First-principles data

Task: estimate the r2SCAN+rVV10 result for a surface Ru atom (bonded to 6 Al and 4 Ru, and to Br of the adsorbate; 0.1 Å above the adsorbate-free surface's top heavy atom; one of 2 alike) beside intact adsorbed SiBr4 on pristine RuAl (110) facet (coverage 1.00 per nm²) (remark: at best metastable, as a reacted form is lower).
Answer: Ru-Al bond length (min) 2.58 Å, maximum Ru–Al bond length 2.63 Å, shortest Ru–Ru bond 2.95 Å, upper end of the Ru–Ru bond-length range 3.07 Å and Ru–Br(ads) bond length 2.65 Å